Computed values

r2SCAN ΔSCF on r2SCAN+rVV10 geometries run on CH3-terminated amorphous SiO2 (4.1 Si-CH3 nm⁻²), C atom (in C4F5; bonded to F and 2 C) of reacted hexafluorobutadiene (split into C5H3F5 (with CH3 from the slab, with no bond to the surface) and F (on Si)), at a coverage of 0.69/nm² (remark: not checked against measurements; one small patch, and a learned potential made the glass; other products may be lower) finished: core-level C 1s binding-energy shift (relative to C bonded to 2 C and F in gaseous C4F6) = -0.47 eV, initial-state part of the C 1s shift (relative to C bonded to 2 C and F in gaseous C4F6) = 0.38 eV, final-state (screening) part of the C 1s shift (relative to C bonded to 2 C and F in gaseous C4F6) = -0.85 eV